Calculated properties

crystal	symmetry	case	method	work function [eV]
YPd2In(10-11)	P6_3/mmc	-	r2SCAN	3.25
MoPt2	Immm	(015) surface	r2SCAN+rVV10	5.28